## α-cristobalite SiO2(101) with 4.9 single silanols per nm², etch step (*O)2SnF2 + H2O(g) → (*O)SnF2(OH) + *OH (H2O breaking the Sn-O back bond; once the site has reacted with 1 HF; Sn in place of the reacting Si atom; the site also has a dative bond to *OH), 1.63 nm² cell
HSE06-D3(BJ)//r2SCAN+rVV10 results
remark: not checked against measurements; other bonds change too
reaction energy at the most favourable site found (product relative to separated reactants): -0.40 eV